When tetragonal Sr$_2$CuN$_2$(211) (space group I4/mmm) is calculated with r²SCAN, the work function is 2.39 eV.